DFT results

Task: estimate the r²SCAN result for Ba2PdHfO6 (Fm-3m).
Answer: shear modulus 104 GPa and Young's modulus 258 GPa

Q: What does the study of adsorption in HSE06 (starting from r2SCAN's structures) give for the orthorhombic perovskite CaHfO3 (001) surface (slab: large)?
A: The adsorption energy of OH by HSE06 is 1.14 eV.